- zinc blende GaAs, (S_As + Hᵢ) complex, in the q = 0 charge state: r2SCAN Ga Bader charge (one atom, 0.9 Å from the defect center) 0.73 e, average Bader charge of 3 As atoms 2.6 Å from the defect center -0.66 e, mean Bader charge on the 3 Ga atoms in the lower-valued of 2 groups at 4.0 Å from the defect centre 0.70 e, mean Bader charge on the 3 Ga atoms in the higher-valued of 2 groups at 4.0 Å from the defect centre 0.78 e, average Bader charge of 3 As atoms 4.7 Å from the defect center -0.65 e, As Bader charge (one atom, 6.2 Å from the defect center) -0.66 e
- adsorbate-free β-Ga₂O₃(010), surface Ga atom (bonded to 5 O; 1.7 Å below the adsorbate-free surface's top heavy atom) beside intact adsorbed hexafluoroacetylacetone (enol), adsorbate coverage of 0.73 per nm²: r2SCAN on r2SCAN+rVV10 geometries (remark: the surface is metastable, as it has a lower form; at best metastable, as a reacted form is lower; a bond of the surface opens) ground-state Bader charge of Ga 1.95 e, Bader charge on Ga in the core-hole state, including the charge of the hole 2.33 e